DFT results

Bi2Fe (I4/mcm, No. 140)
functional: DFT (r2SCAN)
incompressibility: 67 GPa

CePd3In2 (Pnma)
functional: DFT (r2SCAN)
incompressibility: 103 GPa

MoTi2Ge6 (C222, No. 21)
functional: DFT (r2SCAN)
incompressibility: 141 GPa

WTa (Fd-3m, No. 227)
functional: DFT (r2SCAN)
incompressibility: 259 GPa

TiMg6O8 (Fm-3m, No. 225)
functional: DFT (r2SCAN)
incompressibility: 148 GPa

Al2La5 (Ibam, No. 72)
functional: DFT (r2SCAN)
incompressibility: 39 GPa

Y4Si3 (I-43d)
functional: DFT (r2SCAN)
incompressibility: 73 GPa

Tb3NiSi2 (Pnma)
functional: DFT (r2SCAN)
incompressibility: 83 GPa

SbSiTe3 (R-3, No. 148)
functional: DFT (r2SCAN)
incompressibility: 17 GPa

SrPdSi (P63/mmc)
functional: DFT (r2SCAN)
incompressibility: 71 GPa

In5Ni2Sc4 (P2/m, No. 10)
functional: DFT (r2SCAN)
incompressibility: 79 GPa

N2S4O2 (P-1, No. 2)
functional: r2SCAN+rVV10
incompressibility: 12 GPa

Sc2SiSe (I4_1/amd, No. 141)
functional: DFT (r2SCAN)
incompressibility: 82 GPa

CoErGe (Pnma, No. 62)
functional: DFT (r2SCAN)
incompressibility: 101 GPa

AgPt2Ca2 (Immm, No. 71)
functional: DFT (r2SCAN)
incompressibility: 86 GPa

Ni15Mn4Zr (P4/mmm, No. 123)
functional: DFT (r2SCAN)
incompressibility: 189 GPa